DFT results

Calculations on CaPS3 (space group C2/m) with r2SCAN+D3(BJ) yield a ΔE_f of -1.3 eV per atom.
With HSE06, we obtain for Zn on the Ni site (Zn_{Ni}) in Rh₃Ni (space group Pm3̄m, no. 221) (1 in 8) a density of states within about 0.4 eV of the Fermi energy of 0.709 states/eV per atom, a spin polarization P close to the Fermi level of -29.00 % and a largest local magnetic moment (spin contribution) of 1.234 μ_B.
With HISS, we obtain for the (100) surface of CaNi2In2 (space group I4/mmm) (6.5 Å film) (remark: doubtful: it includes the strain energy of another functional's geometry) a specific surface energy of 0.9 J/m2.
Calculations on a neutral O monovacancy (V_{O}) in Ni₃CuO (space group Pm3̄m, no. 221) (40-atom cell) with MS1 (remark: doubtful) yield a density of states within about 0.4 eV of the Fermi energy of 0.608 states/eV per atom, a spin polarization P close to the Fermi level of 3.45 %, a net μ_spin per cell of 0.252 μ_B and a largest local magnetic moment (spin contribution) of 0.895 μ_B.
With MS-PBEl, we obtain for a neutral Ga monovacancy (V_{Ga}) in Mo₆PtGa (space group Pm3̄, no. 200) (32-atom cell, from the pure elements) (remark: doubtful: it includes the strain energy of another functional's geometry) a defect formation enthalpy ΔH_f of 3.9 eV.
With vdW-DF2, we obtain for Ir on the vanadium site (Ir_{V}) in trirutile WV₂O₆ (1 in 8) (remark: doubtful: it includes the strain energy of another functional's geometry) an energy of substitution of 4.9 eV.
Calculations on Se on the O site (Se_{O}) (site 2 of 5) in Y₃WO₇ (space group C222₁, no. 20) (1 in 28) with HSE06 (remark: doubtful: it includes the strain energy of another functional's geometry) yield an energy of substitution of 4.8 eV.
Calculations on MgRh6SiAs3 (space group P-6m2) with PBEsol yield a bulk modulus B of 204 GPa.